Computed values

1. CoSi2(001)/Pca2_1-ZrO2(001)/CoSi2(001) junction in short circuit with Co termination of both electrodes, 8 cation planes thick, fluorite-type CoSi2 strained to fit the film, abrupt single-domain model, polarization counted from cubic fluorite, polarized from bottom to top, with one O moved from the film's outermost layer into the electrode at the bottom interface, one per 53 Å², neutral cell: r2SCAN+rVV10 (remark: not checked against measurements) distance from the emptied site to the nearest Zr (after relaxation) 2.01 Å, distance from the emptied site to the nearest Si (after relaxation) 2.39 Å, distance from the emptied site to the nearest O (after relaxation) 2.30 Å, distance from the emptied site to the nearest Co (after relaxation) 1.83 Å, distance from the moved O to the nearest Si (after relaxation) 1.68 Å, distance from the moved O to the nearest O (after relaxation) 2.49 Å
2. (001)-oriented polar orthorhombic Hf0.5Zr0.5O2 (space group Pca2_1) between short-circuited (110)-oriented palladium electrodes, 8 cation planes thick, ordered alloy, fcc Pd strained to fit the film, abrupt single-domain model, polarization counted from cubic fluorite, polarized from bottom to top, with one O moved from the film's outermost layer into the electrode at the bottom interface, one per 79 Å², neutral cell: r2SCAN+rVV10 (remark: not checked against measurements; an electrode reconstructed; the defect may be spread over several sites) distance from the emptied site to the nearest Zr (after relaxation) 2.25 Å, distance from the emptied site to the nearest Pd (after relaxation) 1.65 Å, distance from the emptied site to the nearest O (after relaxation) 2.41 Å, distance from the emptied site to the nearest Hf (after relaxation) 2.38 Å, distance from the moved O to the nearest Pd (after relaxation) 1.94 Å
3. a shorted capacitor of polar (Pca21) ZrO2 (001) between RhAl(110) electrodes, 8 cation planes thick, CsCl-type RhAl strained to fit the film, abrupt single-domain model, polarization counted from cubic fluorite, polarized from bottom to top, with one O moved from the film's outermost layer into the electrode at the bottom interface, one per 80 Å², neutral cell: r2SCAN+rVV10 (remark: not checked against measurements; the moved atom left the layer that it was put in) distance from the emptied site to the nearest Zr (after relaxation) 2.21 Å, distance from the emptied site to the nearest Rh (after relaxation) 2.83 Å, distance from the emptied site to the nearest O (after relaxation) 2.15 Å, distance from the emptied site to the nearest Al (after relaxation) 1.74 Å, distance from the moved O to the nearest Rh (after relaxation) 2.15 Å, distance from the moved O to the nearest O (after relaxation) 2.53 Å